DFT results

With OFR2, we obtain for neutral interstitial As in AsS [#19] (As-rich case, periodic cell with 32 atoms) (remark: doubtful: it includes the strain energy of another functional's geometry) an energy of formation of 0.8 eV.

With GGA-PBEsol, we obtain for a (11-20) film of MnFe2Co (about 7 Å thick) (remark: doubtful) a work function φ of 4.2 eV.